Computed values

Q: What does r2SCAN+rVV10 give for Ba- and W-codoped o-HfO2 (Pca2₁), Ba at 3.12% and W at 3.12% of the cation sublattice (mechanically free, single Hf30BaWO64 SQS, monodomain, long axis as 1, polarization as 3, sign of P taken from the fluorite reference) (remark: not checked against measurements)?
A: The piezoelectric tensor element e33 is -1.67 C/m2, the piezoelectric tensor element e31 is -2.33 C/m2, the piezoelectric tensor element e32 is -1.55 C/m2, the piezoelectric tensor element e15 is -0.29 C/m2 and the piezoelectric tensor element e24 is 0.70 C/m2.

Q: What does r2SCAN+rVV10 give for polar orthorhombic (Pca21) Hf0.5Zr0.5O2 with K on 6.25% of the cation sites and compensating vacancies on 4.69% of the O sites (stress-free, one quasi-random Hf15Zr15K2O61 cell, single domain, axis 1 the long one and 3 along the polarization as counted from fluorite) (remark: not checked against measurements; a more distorted form of the stress-free polar phase is lower)?
A: The piezoelectric tensor element e33 is -1.19 C/m2, the piezoelectric tensor element e31 is -1.21 C/m2, the piezoelectric tensor element e32 is -1.68 C/m2, the piezoelectric tensor element e15 is -0.20 C/m2 and the piezoelectric tensor element e24 is 0.47 C/m2.

Task: estimate the DFT (PBEsol) result for wurtzite ZnO with Cd on 25% of the cation sites ((0001) film at 0% biaxial strain, one quasi-random Zn36Cd12O48 cell, single domain) (remark: not checked against measurements; the gap is narrow, which makes responses unsure).
Answer: piezoelectric tensor element e33 1.36 C/m2, piezoelectric tensor element e31 -0.65 C/m2, piezoelectric tensor element e15 -0.51 C/m2 and effective piezoelectric stress coefficient e31,f of a clamped film -1.44 C/m2

Q: What does r2SCAN+rVV10 give for Sc- and W-codoped o-Hf0.5Zr0.5O2 (Pca2₁), Sc at 12.5% and W at 6.25% of the cation sublattice (mechanically free, single Hf13Zr13Sc4W2O64 SQS, monodomain, long axis as 1, polarization as 3, sign of P taken from the fluorite reference) (remark: not checked against measurements)?
A: The piezoelectric tensor element e33 is -1.74 C/m2, the piezoelectric tensor element e31 is -2.28 C/m2, the piezoelectric tensor element e32 is -1.86 C/m2, the piezoelectric tensor element e15 is -0.40 C/m2 and the piezoelectric tensor element e24 is 0.61 C/m2.